Cr3Pt in Pm-3n, (100) surface, ending in Cr2Pt over Cr and, on the other side, ending in Cr over Cr2Pt | r²SCAN | averaged surface energy E_surf: 2.13 J/m^2 | directionally averaged mean tensile surface stress f: -0.4 N/m
LaSbS₂Br₂ in P2₁/c, small electron polaron | r2SCAN+rVV10 | stabilisation energy of the self-trapped state: 0.49 eV | level position below the CBM: 1.43 eV | structural distortion energy ΔE_dist: 0.94 eV | hopping barrier: 0.35 eV
SrNiSn₃ in I4mm, dilute-limit Mn incorporation | r²SCAN (remark: it replaces Ni; with a chemical potential of -0.42 eV for the replaced atom) | solution energy referenced to the solute's elemental chemical potential: 0.42 eV
Sc2TeSe2 in Immm, (001) surface, ending in half a plane of Te over Sc | r2SCAN+rVV10 | tensile surface stress τ averaged over in-plane directions: -0.3 N/m